DFT results

Within rev-vdW-DF2, In(CH3)3/TiN(100) (clean surface) (coverage 0.86 × 10¹⁴ cm⁻², molecular state) (remark: the same calculation in r2SCAN+rVV10 missed its lab check) is found to have an adsorption energy (negative if bound) of -1.14 eV.
Within RPBE//rev-vdW-DF2, HF* + O* → OH* + F* on Cu(111) (remark: a lower minimum lies just before the saddle) is found to have an activation energy Ea (reference: reactants adsorbed separately) of 0.01 eV.
Within RPBE//rev-vdW-DF2, the reaction Ru(Me-amd)(CO)* → Ru(Me-amd)* + CO* on Al-terminated RuAl(100) (Me-amd: N,N'-dimethylacetamidinate) is found to have a transition-state energy relative to the adsorbed reactant of 2.12 eV.
Within r2SCAN+rVV10, anatase (TiO2)_8 containing 1 substitutional Zr at Ti positions (P-42m phase, (001) film, biaxial strain of 0%) (remark: not checked against measurements) is found to have a fractional contribution of oxygen to the valence band edge of 0.97 and a proportion of the conduction band edge derived from titanium states of 0.97.
Within transition-state theory on HSE06-D3(BJ)//r2SCAN+rVV10, the reaction HfCl4 → HfCl3* + Cl* at a full inhibitor layer of aniline (bound by aniline + OH* → C6H6N* + H2O; 4.3 per nm²), less one molecule per cell, on a-InGaZnO4 (6.9 OH/nm²) (10 Pa gas pressure, 1.16 nm² cell) (remark: not checked against measurements; from a constrained structure, not a true saddle; one patch of a glass that a learned potential made; the product can fall back, so it assumes a further step that takes 1 s; the slab has a lower form; with estimated vibrations) is found to have a log10 of the net rate per site in s⁻¹ at 150 °C, ignoring competing reactions of -1.1, a log10 of the net rate per site in s⁻¹ at 250 °C, ignoring competing reactions of -2.2 and a log10 of the net rate per site in s⁻¹ at 350 °C, ignoring competing reactions of -4.1.
a parallel bilayer of HfS2 on ZrS2 midway between AbC AbC and AbC BcA stacking (sites labeled bottom to top, uppercase for anions and lowercase for cations, strained to the same lattice parameter) was studied in rev-vdW-DF2 (remark: not checked against measurements; sensitive to the choice of valence shells), where its total energy relative to the AbC AbC-stacked bilayer equals 26.96 meV per unit cell and its interlayer gap Δz between the interfacial atomic planes equals 3.086 angstrom.
Within ωB97M-V//ωB97X-D3(BJ), gaseous Mo(OH)3 (name: trihydroxomolybdenum) (remark: the doublet is spin-contaminated, so the true gap may differ much) is found to have a ΔE_elec (doublet − quartet) of 0.56 eV.
The reaction Zn* + 2 F* + SiI4(g) → Zn vacancy + ZnFI(g) + SiFI3(g) at a top Zn atom (originally bonded to 5 F) on (110) surface of ZnF2 (1.65 nm² surface cell) was studied in HSE06-D3(BJ)//r2SCAN+rVV10 (remark: r2SCAN+rVV10 missed its lab check on which materials etch), where its overall energy of reaction per atom etched equals 2.18 eV.
Within r2SCAN+rVV10, a free-standing (211) film of 5 cation layers cut from antipolar orthorhombic (Pbca) ZrO2 (indexed on a 10.1 × 5.3 × 5.1 Å cell, with 4 H2O taken up on each face per 91 Å² cell) (remark: not checked against measurements) is found to have a d_1,2 (cation layers numbered from the surface, mean of both surfaces) of 2.962 angstrom and a d_2,3 (cation layers numbered from the surface, mean of both surfaces) of 2.957 angstrom.
A Mo-on-Sn substitution in rutile SnO2 (1×10²⁰ cm⁻³ of defects in the +2 charge state, neglecting phonon-carrier scattering) was studied in PBEsol (partly with r2SCAN force constants) + T-matrix and Boltzmann transport (remark: the same calculation in r2SCAN missed its lab check on dopants that give free carriers; the defect's scattering is probably a little low; the change in the bonds probably reaches beyond the atoms calculated), where its average rate of phonon scattering by defects at 1.5 THz equals 2.6 ns⁻¹, its average rate of phonon scattering by defects at 2 THz equals 80 ns⁻¹, its average rate of phonon scattering by defects at 3 THz equals 69 ns⁻¹, its average rate of phonon scattering by defects at 4 THz equals 65 ns⁻¹, its average rate of phonon scattering by defects at 6 THz equals 81 ns⁻¹ and its average rate of phonon scattering by defects at 8 THz equals 160 ns⁻¹.
The reaction N-H* + HfCp(NMe2)3 → N-Hf(C5H5)(NMe2)2* + HNMe2 (HfCp(NMe2)3 = (cyclopentadienyl)tris(dimethylamido)hafnium) at a full inhibitor layer of 1,2,4-triazole (bound by triazole + NH2* → C2H2N3* + NH3; 3.4 per nm²) on NH2/NH-terminated amorphous Si3N4 (4.3 NH2/nm², 4.3 NH/nm²) (10 Pa gas pressure, 1.16 nm² cell) was studied in transition-state theory on optB88-vdW//r2SCAN+rVV10 (remark: not checked against measurements; an unconfirmed saddle; its edge-sharing tetrahedra may be unusually reactive; one patch of a glass that a learned potential made; the separated products may be too high; the slab has a lower form; with estimated vibrations), where its log10 of the net rate per site in s⁻¹ at 150 °C, ignoring competing reactions equals 0.5, its log10 of the net rate per site in s⁻¹ at 250 °C, ignoring competing reactions equals -0.3 and its log10 of the net rate per site in s⁻¹ at 350 °C, ignoring competing reactions equals -0.9.
Within LAK + defect scattering theory, a Pt-on-Si substitution in WSi2 (I4/mmm) (remark: not checked against measurements; only the initial slope, as a whole at.% may add far less; may not be converged with the cell's size) is found to have an average residual resistivity per at.% over crystal directions, dilute limit of 181 μΩ cm per at.%.